{"compound": "the gas-phase abstraction Cu(dmap)2 + OH → Cu(CH3N(CH3)CH2C(CH3)O)(dmap) + H2O", "system": "dmap: 1-dimethylamino-2-propoxide", "method": "ωB97M-V//ωB97X-D3(BJ)", "remark": "this method missed its lab check on activation energies; spin-contaminated", "activation enthalpy at 298 K (from separated reactants, singlet path) [kJ/mol]": -36.1}
{"compound": "clean m-HfO2(001)", "system": "Al atom (in C4H10Al; bonded to 2 C, and to 2 O of the surface) of reacted AlEt3 (split into C4H10Al (on Hf and O) and C2H5 (on Hf)), coverage 0.95 per nm²", "method": "HSE06 ΔSCF on r2SCAN+rVV10 geometries", "remark": "its lab check passed, but had no case like this; the surface is metastable, as it has a lower form; its calibration, in a metal, may not carry over; other products may be lower", "core-level Al 2p3/2 binding energy (from the vacuum level of the adsorbate-free surface, calibrated to one measured line) [eV]": 78.48}